Calculated properties

ZrNbGe$_2$Si$_8$ [Amm2] by r2SCAN+SOC (remark: doubtful: it includes the strain energy of another functional's geometry) -> formation energy 0.09 eV/atom
InGaCu$_2$O$_4$ [P$\bar{3}$m1] by LDA (VWN) (remark: doubtful) -> hole mass (harmonic mean over directions) 2.890 m_e